## rhombohedral BiFeO3, Sr_Bi, substituted fraction x = 1/8
MS-PBEl results
total spin magnetic moment of the cell: 3.003 μB
largest on-site spin moment: 3.910 μB

## Mg3RhCu2In3, (10-10) film, ~13 Å thick, indexed on the ordered crystal's axes, outermost In replaced by Ga
DFT-r2SCAN results
remark: doubtful
D(E) averaged from about 0.2 eV below to about 0.2 eV above E_F: 0.354 states/eV per atom

## Hf3TiNbN5 (R3m), neutral Nb vacancy, 40-atom cell
r²SCAN+D3(BJ) results
D(E) averaged from about 0.4 eV below to about 0.4 eV above E_F: 0.324 states/eV per atom

## Cs2PbSnGeTe4 (Cm)
PBEsol+D3 results
remark: doubtful: it includes the strain energy of another functional's geometry
alloy formation enthalpy from the C2/m parent compounds Cs2PbSn2Te4 and Cs2PbGe2Te4: -4.188 meV per atom

## CsKS (P4/nmm), neutral V_K, 24-atom simulation cell
DFT-HSE06 results
remark: doubtful: the run may have ended in a false, metastable or unconverged electronic or spin state
calculated energy of the lowest unoccupied state relative to the highest occupied state: 0.000 eV

## CaCo2B2N (100) (I4/mmm), 5.1 Å thick film
DFT-HSE06 results
D(E) averaged from about 0.2 eV below to about 0.2 eV above E_F: 0.206 states/eV per atom
spin polarization around the Fermi energy: 45.58 %
largest on-site spin moment: 1.787 μB

## Mn6SiGe3 (R3m)
PET-OMat-S (machine-learned potential) results
V/N: 13.5 Å³/atom

## Pt2AgTe3 (P-3m1), neutral V_Te, 36-atom simulation cell
DFT-r2SCAN results
remark: doubtful: the average over energy may be far from the value at the Fermi level itself, and can even change the other way
D(E) averaged from about 0.4 eV below to about 0.4 eV above E_F: 0.252 states/eV per atom